| Formula | Space group | System | Method | Remark | Result |
|---|---|---|---|---|---|
| Al4NiRu3 | Pmmm | point defect Ag_Ni, 1 out of 4 | r²SCAN | - | density of states N(E) averaged over approximately EF ± 0.4 eV 0.439 states/eV per atom |
| HfW2MoSi7As | Amm2 | middle pair | r²SCAN | - | density of states N(E) averaged over approximately EF ± 0.4 eV 0.248 states/eV per atom |
| VTa4Ti3C4 | P3m1 | point defect Nb_Ti (site 1 of 3), 1 out of 12 | HSE06 | - | density of states N(E) averaged over approximately EF ± 0.4 eV 0.416 states/eV per atom |
| Zn7PdCa2 | C222 | point defect Sr_Ca, 1 out of 6 | r2SCAN+SOC | doubtful | density of states N(E) averaged over approximately EF ± 0.4 eV 0.376 states/eV per atom |
| GaCuPt2 | I4/mmm | neutral point defect V_Ga, supercell size: 32 atoms | HSE06 | - | density of states N(E) averaged over approximately EF ± 0.4 eV 0.227 states/eV per atom |
| epsilon-Ti2N | - | vanadium on the Ti site, dopant: V, 25% | HSE12 | doubtful: the average over energy may be far from the value at the Fermi level itself, and can even change the other way | density of states N(E) averaged over approximately EF ± 0.4 eV 0.358 states/eV per atom |
| AlZr3C2 MAX phase | - | - | r2SCAN+D3(BJ)-ATM | - | density of states N(E) averaged over approximately EF ± 0.4 eV 0.265 states/eV per atom |
| AlPt9Ta2 | P4/mmm | neutral point defect V_Ta, supercell size: 24 atoms | HISS | - | density of states N(E) averaged over approximately EF ± 0.4 eV 0.345 states/eV per atom |
| Zn6CoIr | Pmm2 | - | BEEF-vdW | - | density of states N(E) averaged over approximately EF ± 0.4 eV 0.433 states/eV per atom |
| Hf4RhZn | P4/mmm | Nb substituting for Hf (13-fold site), 1 in 16 | PBEsol | - | density of states N(E) averaged over approximately EF ± 0.4 eV 0.657 states/eV per atom |
| CrB-type ScSi | Cmcm | point defect Hf_Sc, 1 out of 14 | r²SCAN | - | density of states N(E) averaged over approximately EF ± 0.4 eV 0.476 states/eV per atom |
| Al12NiRu | Amm2 | neutral point defect Ru_i, supercell size: 28 atoms | LDA | - | density of states N(E) averaged over approximately EF ± 0.4 eV 0.388 states/eV per atom |
| Zn5Ag7Ba | Cm | point defect Au_Ag (next to 6 Ag, 2 Ba and 4 Zn), 1 out of 14 | HSE06 | - | density of states N(E) averaged over approximately EF ± 0.4 eV 0.319 states/eV per atom |
| Ba2Pt6GaGe | R-3m | neutral Pt interstitial, 30-atom cell | HISS | - | density of states N(E) averaged over approximately EF ± 0.4 eV 0.293 states/eV per atom |
| Zr2Y2N3 | P-1 | neutral point defect Zr_Y, supercell size: 35 atoms | LDA | - | density of states N(E) averaged over approximately EF ± 0.4 eV 0.380 states/eV per atom |
| rhombohedral MoB2 | - | - | HSE06 | - | density of states N(E) averaged over approximately EF ± 0.4 eV 0.247 states/eV per atom |
| Cr2NbMoN4 | P3m1 | C substituting for N (next to 3 Cr and 3 Nb), 1 in 16 | HSE06 | - | density of states N(E) averaged over approximately EF ± 0.4 eV 0.355 states/eV per atom |
| InSrBa2 | P4/mmm | point defect La_Sr, 1 out of 8 | r²SCAN | - | density of states N(E) averaged over approximately EF ± 0.4 eV 1.127 states/eV per atom |
| Bi3Sr5 | P63/mcm | point defect La_Sr (14-fold site), 1 out of 20 | HISS | doubtful: a missing or small moment may come from starting with too little spin, or none | density of states N(E) averaged over approximately EF ± 0.4 eV 0.239 states/eV per atom |
| Ti6CuAl5 | Cmmm | neutral Ti vacancy (next to 6 Al, 2 Cu and 4 Ti), 36-atom cell | LAK | - | density of states N(E) averaged over approximately EF ± 0.4 eV 0.837 states/eV per atom |
| CuLa2Si | R3m | neutral point defect Si_i, supercell size: 32 atoms | HSE06 | - | density of states N(E) averaged over approximately EF ± 0.4 eV 0.556 states/eV per atom |
| TiB2 | P-3m1 | Zr substituting for Ti, 1 in 18 | optB86b-vdW | - | density of states N(E) averaged over approximately EF ± 0.4 eV 0.141 states/eV per atom |
| GaAgPdPt | P4mm | point defect Zn_Pt, dopant: Zn, 25% | PBEsol | - | density of states N(E) averaged over approximately EF ± 0.4 eV 0.322 states/eV per atom |
| Ni3HfGe2 | P63/mmc | - | r2SCAN+rVV10 | - | density of states N(E) averaged over approximately EF ± 0.4 eV 0.553 states/eV per atom |
| Ba2AgGa3 | Fmmm | Rb substituting for Ba (next to 2 Ag and 10 Ga), 1 in 8 | r²SCAN | - | density of states N(E) averaged over approximately EF ± 0.4 eV 0.643 states/eV per atom |
| NiCr2B2 | Immm | point defect Pt_Ni, 1 out of 7 | r2SCAN+rVV10 | - | density of states N(E) averaged over approximately EF ± 0.4 eV 0.603 states/eV per atom |
| ordered Hf0.8Zr0.2Se1.6Te0.4 | P3m1 | neutral point defect V_Se (site 5 of 8), supercell size: 45 atoms | rev-vdW-DF2 | - | density of states N(E) averaged over approximately EF ± 0.4 eV 0.295 states/eV per atom |
| D019 Ir3W | - | point defect Ta_W, dopant: Ta, 16.7% | PBEsol | - | density of states N(E) averaged over approximately EF ± 0.4 eV 0.517 states/eV per atom |
| FeMnZrP2 | I-4m2 | point defect Sc_Zr, 1 out of 5 | r2SCAN+SOC | - | density of states N(E) averaged over approximately EF ± 0.4 eV 0.534 states/eV per atom |
| Zn3PdBa4 | Pmm2 | - | HISS | - | density of states N(E) averaged over approximately EF ± 0.4 eV 0.698 states/eV per atom |
| ordered ZrW0.5Mo0.5S4 | Pmm2 | neutral point defect V_S (next to 1 W and 2 Zr), supercell size: 24 atoms | rVV10 | - | density of states N(E) averaged over approximately EF ± 0.4 eV 0.512 states/eV per atom |
| double perovskite IrLa2NaO6 | - | - | PBEsol | - | density of states N(E) averaged over approximately EF ± 0.4 eV 0.448 states/eV per atom; spin polarisation near the Fermi level -59.73 %; maximum local spin moment 0.900 Bohr magnetons |